Simulation summary

Nb4S5Se3 (space group P3m1) was studied in LDA (remark: doubtful), where its DOS within ~0.4 eV of EF equals 0.703 states/eV per atom.
trigonal LiTi₃Se₆ (space group P3̄m1) (+2.4% biaxial strain in the (0001) plane) was studied in PBE+D3(BJ), where its atomic volume equals 20.1 Å³/atom.
Within PBEsol, hexagonal YScO₃ (space group P6₃/mmc) is found to have an atomic volume of 13.3 Å³/atom.
monoclinic In₂BiSbS₄ (space group C2/m) was studied in PET-OMat-S (machine-learned potential), where its E_form equals -0.31 eV atom⁻¹.
Within PBEsol, tetragonal ordered Ti₀.₅Zr₀.₅N (space group P4/mmm) is found to have a DOS within ~0.2 eV of EF of 0.401 states/eV per atom and a mean Fermi speed of 7.559 10⁵ m/s.
orthorhombic HInO₂ (space group Pmn2₁) (+1.5% uniaxial strain along [001]) was studied in PBEsol, where its elastic strain energy equals 1.061 meV atom⁻¹ and its axial stress under uniaxial loading (tensile positive) equals 2.495 GPa.
Within r2SCAN, a sheet of CaH2O2 (remark: without LO-TO splitting) is found to have a top zone-centre optical mode of 3879 cm⁻¹.
trigonal LiNbO₃ (+2.4% uniaxial strain along [0001], other dimensions held) was studied in PBE, where its hole eff. mass (directional harmonic avg.) equals 2.117 m_0, its elastic strain energy equals 3.636 meV atom⁻¹ and its axial stress under uniaxial loading (tensile positive) equals 4.888 GPa.
Within PET-OMAD-S (machine-learned potential), orthorhombic Pd₂InAs (space group Pmn2₁) is found to have a shear modulus (VRH average) of 35.79 GPa, a Hill-averaged Young's modulus of 97.84 GPa, a Poisson's ratio (Hill) of 0.367, a longitudinal acoustic velocity (polycrystalline average) of 4.211 km/s, a S-wave velocity of the polycrystalline material of 1.931 km/s and an elastic-constant Debye temperature TD of 249.9 K.
Within HSE06@PBE, Sn2HfSiO8 (space group C2) (on the lattice of Sn2GeSiO8) is found to have a calculated direct gap Eg,dir of 4.742 eV.
tetragonal La₂Sb (space group I4/mmm) (+1.6% biaxial strain in the (001) plane) was studied in PBE, where its DOS within ~0.2 eV of EF equals 1.344 states/eV per atom, its elastic strain energy equals 4.885 meV atom⁻¹ and its mean in-plane stress σ∥ (positive = tensile) equals 1.392 GPa.
Within r2SCAN, defect chalcopyrite ZnGa2Se4 (space group I-4) is found to have an electron effective mass of 0.17 m_0.
fcc Ti was studied in TPSS, where its DOS within ~0.4 eV of EF equals 1.652 states/eV per atom.
Within PET-OMat-S (machine-learned potential), cubic ordered Hf₀.₇₅Zr₀.₂₅N (space group Pm3̄m) is found to have a softest optical mode frequency at q = 0 (negative if unstable) of 140.2 cm⁻¹.
trigonal InAlBN₃ (space group P3m1) was studied in AM05, where its electron effective mass equals 0.26 m_0.
Within MACE-MPA-0 (machine-learned potential), rhombohedral In₂Al₃As₄Sb (space group R3m) (+1.6% uniaxial strain along [11-20], other dimensions held) is found to have an elastic strain energy of 2.013 meV atom⁻¹ and an axial stress under uniaxial loading (tensile positive) of 1.477 GPa.